Calculated properties

At the r²SCAN level, a S_Sb center in Al₆P₅Sb in C2 (site fraction 1/4) (remark: doubtful) shows a substitution energy of -1.09 eV.
At the PBEsol level, a Ti_Zr center (site 1 of 2) in Hf₃Zr₄TaN₈ in R-3m (site fraction 1/8) shows a substitution energy of 0.43 eV.
According to r²SCAN, As substituting for Sb (site 4 of 6) in In5AlSb6 in P3m1 (1 in 18) has a substitution energy of -0.09 eV.
According to PET-MAD-S 1.6 (machine-learned potential), a Cd_Zn center in Pt₂PdZn₄ in I4/mmm (site fraction 1/16) has a substitution energy of 0.51 eV.
According to r2SCAN+D3(BJ), a P_O center (1-fold site) in Bi₂TiO₅ in Cmc2₁ (site fraction 1/20) (remark: doubtful: it includes the strain energy of another functional's geometry) has a substitution energy of 5.70 eV.
At the HSE06 level, a Si_N center (next to 1 Al and 3 Ga) in ordered In₀.₁₂₅Ga₀.₆₂₅Al₀.₂₅N in P-4m2 (site fraction 1/16) shows a substitution energy of 5.61 eV.
At the LDA level, a Sb_Sn center in NpIrSn in P-62m (site fraction 1/9) (remark: doubtful: it includes the strain energy of another functional's geometry) shows a substitution energy of 0.02 eV.
At the HSE06 level, a Pt_W center in D019 WIr₃ (site fraction 1/6) (remark: doubtful: it includes the strain energy of another functional's geometry) shows a substitution energy of 2.30 eV.
At the LDA level, a Pb_Ga center (next to 1 N) in Ga₇AlN₅As₃ in P3m1 (site fraction 1/14) (remark: doubtful: it includes the strain energy of another functional's geometry) shows a substitution energy of 3.23 eV.
At the r2SCAN+SOC level, a Si_Ge center in La₄Ge₂As in I-42d (site fraction 1/8) (remark: doubtful: it includes the strain energy of another functional's geometry) shows a substitution energy of 0.47 eV.
According to r2SCAN+D3(BJ), an In_Sn center (site 3 of 4) in TaSn₄S₇Se₃ in P3m1 (site fraction 1/12) has a substitution energy of 0.18 eV.
According to r²SCAN, a K_Cs center in CsPbAs in Cm (site fraction 1/12) has a substitution energy of 0.10 eV.